Computed values

[TASK] LuSeCl (space group F-43m): hole conductivity effective mass (directional harmonic mean) = 0.639 m₀, median of the energy distribution of optical transitions = 7.827 eV
[DFT-LDA] CsPbSb (space group P63mc): hole conductivity effective mass (directional harmonic mean) = 0.248 m₀, polycrystalline shear modulus in the Voigt-Reuss-Hill approximation = 13.39 GPa, Young's modulus (Voigt–Reuss–Hill average) = 34.02 GPa, stiffness matrix element C11 = 40.69 GPa, stiffness matrix element C12 = 18.43 GPa
[r²SCAN+D4] In2AlP2As (space group Cm): hole conductivity effective mass (directional harmonic mean) = 0.215 m₀
[r2SCAN meta-GGA] CsKCd2OSe2 (space group Cm): hole conductivity effective mass (directional harmonic mean) = 0.739 m₀, largest normal-mode wavenumber at the simulation cell's Brillouin-zone center = 565.9 cm⁻¹, mixing energy relative to Cs2Cd2OSe2 and K2Cd2OSe2 in the C2/m structure = 8.856 meV atom⁻¹
[r²SCAN+D3(BJ)-ATM] TaS2IBr (space group P-1) (remark: doubtful): hole conductivity effective mass (directional harmonic mean) = 1.743 m₀
[HSE06 hybrid DFT] CdIn4Sb4S (space group R3m) (remark: doubtful: the gap is so narrow that the bands may be inverted): hole conductivity effective mass (directional harmonic mean) = 0.062 m₀
[DFT (PBEsol)] Ba2GeSiN4 (space group I-4): hole conductivity effective mass (directional harmonic mean) = 1.042 m₀, polycrystalline shear modulus in the Voigt-Reuss-Hill approximation = 50.55 GPa, Young's modulus (Voigt–Reuss–Hill average) = 133.6 GPa, stiffness matrix element C11 = 245.0 GPa, stiffness matrix element C12 = 75.73 GPa
[r²SCAN+SOC] Sr2Y2LiAgSe6 (space group Amm2): hole conductivity effective mass (directional harmonic mean) = 0.513 m₀
[TPSS] LiHfPdGa (space group F-43m): hole conductivity effective mass (directional harmonic mean) = 0.560 m₀
[r2SCAN meta-GGA] Sn2PtSe3S3 (space group P1): hole conductivity effective mass (directional harmonic mean) = 0.496 m₀
[r2SCAN meta-GGA] Ga2BAlN3P (space group Pm): hole conductivity effective mass (directional harmonic mean) = 0.430 m₀
[MN12-L] Al4N3P (space group Cm): hole conductivity effective mass (directional harmonic mean) = 0.436 m₀